Compound; System; Functional; Remark; Result
an isolated pair of neutral Ni and Br atoms; lowest electronic state found, relative to the separate atoms; scalar-relativistic LDA; not checked against measurements; potential energy of interaction with the atoms 2 Å apart -4.258 eV
O + Au system (two neutral atoms in free space); lowest electronic state found, relative to the separate atoms; scalar-relativistic r2SCAN; not checked against measurements; "potential energy of interaction with the atoms 0.2 Å apart 9867.1 eV; potential energy of interaction with the atoms 0.25 Å apart 6104.3 eV; potential energy of interaction with the atoms 0.3 Å apart 3949.8 eV; potential energy of interaction with the atoms 0.35 Å apart 2643.9 eV; potential energy of interaction with the atoms 0.4 Å apart 1838.8 eV; potential energy of interaction with the atoms 0.45 Å apart 1318.6 eV"
an isolated pair of neutral Be atoms; lowest electronic state found, relative to the separate atoms; scalar-relativistic Hartree-Fock; not checked against measurements; "potential energy of interaction with the atoms 2 Å apart -0.176 eV; potential energy of interaction with the atoms 2.2 Å apart -0.343 eV"
single gas-phase pair of neutral Mn atoms; lowest electronic state found, relative to the separate atoms; scalar-relativistic Hartree-Fock; not checked against measurements; "potential energy of interaction with the atoms 0.2 Å apart 11470.6 eV; potential energy of interaction with the atoms 0.25 Å apart 6961.2 eV; potential energy of interaction with the atoms 0.3 Å apart 4455.0 eV; potential energy of interaction with the atoms 0.35 Å apart 3009.2 eV; potential energy of interaction with the atoms 0.4 Å apart 2130.4 eV; potential energy of interaction with the atoms 0.45 Å apart 1547.2 eV"
Zr + In system (two neutral atoms in free space); lowest electronic state found, relative to the separate atoms; scalar-relativistic ωB97M-V; not checked against measurements; "potential energy of interaction with the atoms 1.3 Å apart 67.58 eV; potential energy of interaction with the atoms 1.4 Å apart 46.24 eV; potential energy of interaction with the atoms 1.5 Å apart 31.57 eV; potential energy of interaction with the atoms 1.6 Å apart 21.49 eV; potential energy of interaction with the atoms 1.8 Å apart 9.650 eV; potential energy of interaction with the atoms 2 Å apart 3.920 eV"
B + Rh system (two neutral atoms in free space); lowest electronic state found, relative to the separate atoms; scalar-relativistic ωB97M-V; not checked against measurements; "potential energy of interaction with the atoms 0.125 Å apart 10304.0 eV; potential energy of interaction with the atoms 0.15 Å apart 7461.1 eV; potential energy of interaction with the atoms 0.2 Å apart 4400.0 eV; potential energy of interaction with the atoms 0.25 Å apart 2821.3 eV; potential energy of interaction with the atoms 0.3 Å apart 1861.3 eV; potential energy of interaction with the atoms 0.35 Å apart 1263.9 eV"
Rb + La system (two neutral atoms in free space); lowest electronic state found, relative to the separate atoms; scalar-relativistic MP2; not checked against measurements; "potential energy of interaction with the atoms 0.4 Å apart 5547.2 eV; potential energy of interaction with the atoms 0.45 Å apart 3956.6 eV; potential energy of interaction with the atoms 0.5 Å apart 2929.0 eV; potential energy of interaction with the atoms 0.6 Å apart 1701.3 eV; potential energy of interaction with the atoms 0.7 Å apart 1004.6 eV; potential energy of interaction with the atoms 0.8 Å apart 611.4 eV"
Mg + Pd system (two neutral atoms in free space); lowest electronic state found, relative to the separate atoms; scalar-relativistic PBE0; not checked against measurements; "potential energy of interaction with the atoms 1.1 Å apart 58.82 eV; potential energy of interaction with the atoms 1.2 Å apart 36.76 eV; potential energy of interaction with the atoms 1.3 Å apart 22.81 eV; potential energy of interaction with the atoms 1.4 Å apart 14.00 eV; potential energy of interaction with the atoms 1.5 Å apart 8.383 eV; potential energy of interaction with the atoms 1.6 Å apart 4.750 eV"
an isolated pair of neutral He and Mn atoms; lowest electronic state found, relative to the separate atoms; scalar-relativistic MP2; not checked against measurements; "potential energy of interaction with the atoms 0.6 Å apart 73.45 eV; potential energy of interaction with the atoms 0.7 Å apart 45.95 eV; potential energy of interaction with the atoms 0.8 Å apart 29.46 eV; potential energy of interaction with the atoms 0.9 Å apart 19.26 eV; potential energy of interaction with the atoms 1 Å apart 12.85 eV; potential energy of interaction with the atoms 1.1 Å apart 8.800 eV"
K + Co system (two neutral atoms in free space); lowest electronic state found, relative to the separate atoms; scalar-relativistic r2SCAN; "not checked against measurements; r2SCAN's free Co atom has a configuration that isn't the lowest in CCSD(T)"; "potential energy of interaction with the atoms 0.8 Å apart 164.0 eV; potential energy of interaction with the atoms 0.9 Å apart 98.70 eV; potential energy of interaction with the atoms 1 Å apart 61.47 eV; potential energy of interaction with the atoms 1.1 Å apart 38.74 eV; potential energy of interaction with the atoms 1.2 Å apart 24.27 eV; potential energy of interaction with the atoms 1.3 Å apart 15.05 eV"
an isolated pair of neutral Pd and Os atoms; lowest electronic state found, relative to the separate atoms; scalar-relativistic Hartree-Fock; not checked against measurements; "potential energy of interaction with the atoms 0.9 Å apart 412.7 eV; potential energy of interaction with the atoms 1 Å apart 249.3 eV"
Ge + Ru system (two neutral atoms in free space); lowest electronic state found, relative to the separate atoms; scalar-relativistic r2SCAN; not checked against measurements; "potential energy of interaction with the atoms 0.7 Å apart 636.8 eV; potential energy of interaction with the atoms 0.8 Å apart 385.0 eV; potential energy of interaction with the atoms 0.9 Å apart 241.1 eV; potential energy of interaction with the atoms 1 Å apart 152.3 eV; potential energy of interaction with the atoms 1.1 Å apart 95.92 eV; potential energy of interaction with the atoms 1.2 Å apart 59.54 eV"
an isolated pair of neutral Fe and Bi atoms; lowest electronic state found, relative to the separate atoms; scalar-relativistic r2SCAN; "not checked against measurements; lacks spin-orbit coupling, which matters here"; "potential energy of interaction with the atoms 1 Å apart 196.3 eV; potential energy of interaction with the atoms 1.1 Å apart 127.3 eV; potential energy of interaction with the atoms 1.2 Å apart 82.74 eV; potential energy of interaction with the atoms 1.3 Å apart 53.98 eV; potential energy of interaction with the atoms 1.4 Å apart 35.13 eV; potential energy of interaction with the atoms 1.5 Å apart 22.60 eV"
Li + Ca system (two neutral atoms in free space); lowest electronic state found, relative to the separate atoms; scalar-relativistic PBE0; not checked against measurements; "potential energy of interaction with the atoms 0.3 Å apart 671.9 eV; potential energy of interaction with the atoms 0.35 Å apart 470.6 eV; potential energy of interaction with the atoms 0.4 Å apart 338.2 eV; potential energy of interaction with the atoms 0.45 Å apart 249.8 eV; potential energy of interaction with the atoms 0.5 Å apart 189.7 eV; potential energy of interaction with the atoms 0.6 Å apart 118.5 eV"
Ca + Pt system (two neutral atoms in free space); lowest electronic state found, relative to the separate atoms; scalar-relativistic ωB97M-V; "not checked against measurements; lacks spin-orbit coupling, which matters here"; "potential energy of interaction with the atoms 1.6 Å apart 6.011 eV; potential energy of interaction with the atoms 1.8 Å apart 0.254 eV; potential energy of interaction with the atoms 2 Å apart -2.030 eV"
Mn + Xe system (two neutral atoms in free space); lowest electronic state found, relative to the separate atoms; scalar-relativistic CCSD(T); not checked against measurements; "potential energy of interaction with the atoms 1 Å apart 174.0 eV; potential energy of interaction with the atoms 1.1 Å apart 113.9 eV; potential energy of interaction with the atoms 1.2 Å apart 77.39 eV; potential energy of interaction with the atoms 1.3 Å apart 52.67 eV; potential energy of interaction with the atoms 1.4 Å apart 36.20 eV; potential energy of interaction with the atoms 1.5 Å apart 25.21 eV"
Be + Ni system (two neutral atoms in free space); lowest electronic state found, relative to the separate atoms; scalar-relativistic LDA; not checked against measurements; "potential energy of interaction with the atoms 1.4 Å apart -1.358 eV; potential energy of interaction with the atoms 1.5 Å apart -2.227 eV; potential energy of interaction with the atoms 1.6 Å apart -2.698 eV"
an isolated pair of neutral Br and Y atoms; lowest electronic state found, relative to the separate atoms; scalar-relativistic ωB97M-V; not checked against measurements; "potential energy of interaction with the atoms 1.3 Å apart 57.47 eV; potential energy of interaction with the atoms 1.4 Å apart 38.54 eV; potential energy of interaction with the atoms 1.5 Å apart 25.00 eV; potential energy of interaction with the atoms 1.6 Å apart 15.58 eV; potential energy of interaction with the atoms 1.8 Å apart 4.332 eV; potential energy of interaction with the atoms 2 Å apart -1.137 eV"
Cr + Cu system (two neutral atoms in free space); lowest electronic state found, relative to the separate atoms; scalar-relativistic PBE0; not checked against measurements; "potential energy of interaction with the atoms 1.2 Å apart 29.81 eV; potential energy of interaction with the atoms 1.3 Å apart 18.81 eV; potential energy of interaction with the atoms 1.4 Å apart 11.93 eV; potential energy of interaction with the atoms 1.5 Å apart 7.416 eV; potential energy of interaction with the atoms 1.6 Å apart 4.396 eV; potential energy of interaction with the atoms 1.8 Å apart 0.999 eV"
As + Ba system (two neutral atoms in free space); lowest electronic state found, relative to the separate atoms; scalar-relativistic MP2; not checked against measurements; "potential energy of interaction with the atoms 1.3 Å apart 68.92 eV; potential energy of interaction with the atoms 1.4 Å apart 46.84 eV; potential energy of interaction with the atoms 1.5 Å apart 31.65 eV; potential energy of interaction with the atoms 1.8 Å apart 9.238 eV; potential energy of interaction with the atoms 2 Å apart 3.339 eV; potential energy of interaction with the atoms 2.2 Å apart 0.501 eV"
Ne + W system (two neutral atoms in free space); lowest electronic state found, relative to the separate atoms; scalar-relativistic PBE0; "not checked against measurements; lacks spin-orbit coupling, which matters here"; "potential energy of interaction with the atoms 2.4 Å apart 0.486 eV; potential energy of interaction with the atoms 2.6 Å apart 0.270 eV; potential energy of interaction with the atoms 2.8 Å apart 0.150 eV; potential energy of interaction with the atoms 3 Å apart 0.082 eV"
Au + Pb system (two neutral atoms in free space); lowest electronic state found, relative to the separate atoms; scalar-relativistic ωB97M-V; not checked against measurements; "potential energy of interaction with the atoms 1 Å apart 402.7 eV; potential energy of interaction with the atoms 1.1 Å apart 259.1 eV"
Ga + Rh system (two neutral atoms in free space); lowest electronic state found, relative to the separate atoms; scalar-relativistic LDA; not checked against measurements; "potential energy of interaction with the atoms 0.3 Å apart 8731.4 eV; potential energy of interaction with the atoms 0.35 Å apart 5846.3 eV; potential energy of interaction with the atoms 0.4 Å apart 4054.7 eV; potential energy of interaction with the atoms 0.45 Å apart 2922.7 eV; potential energy of interaction with the atoms 0.5 Å apart 2113.7 eV; potential energy of interaction with the atoms 0.6 Å apart 1102.0 eV"
Pd + W system (two neutral atoms in free space); lowest electronic state found, relative to the separate atoms; scalar-relativistic r2SCAN; "not checked against measurements; lacks spin-orbit coupling, which matters here"; "potential energy of interaction with the atoms 1.1 Å apart 144.1 eV; potential energy of interaction with the atoms 1.2 Å apart 88.34 eV; potential energy of interaction with the atoms 1.3 Å apart 53.96 eV; potential energy of interaction with the atoms 1.4 Å apart 32.46 eV; potential energy of interaction with the atoms 1.5 Å apart 19.11 eV; potential energy of interaction with the atoms 1.6 Å apart 10.77 eV"